Simulation summary

Pb3Sn3O8 (Pm) by HSE → calculated band gap 0.75 eV
AlSr3O4F (I4/mcm), lanthanum replacing strontium (La_Sr) (10-fold site), 1 out of 12 by r²SCAN → lattice constant a 6.782 Å, lattice constant c 11.19 Å, mean distance from the doped site to its 10 nearest neighbours 2.815 Å, change in volume per atom 0.651 %